RPBE on r2SCAN geometries gives one impact of a neutral 35 eV Ar atom on pristine (1̄11) facet of m-HfO₂ (incident along the normal, aimed at a point 0.1 Å from the highest Hf atom, on a line that passes 1.69 Å from O at the top and 0.10 Å from Hf 0.9 Å below the top, slab at 0 K, at the moment of the greatest force on the projectile) (remark: not checked against measurements; one trajectory, not a mean) a potential energy (relative to the slab at rest and the projectile far away) of 29.56 eV.
r2SCAN meta-GGA predicts that one impact of a neutral 6.8 eV Xe atom on adsorbate-free Pt(111) (θi = 30° from the normal, impact parameters b1 = 1.73 Å and b2 = 1.21 Å (both top-layer Pt), Ts = 0 K, at F_max on the projectile) (remark: not checked against measurements; one trajectory, not a mean) has a potential energy (relative to the slab at rest and the projectile far away) of 3.89 eV.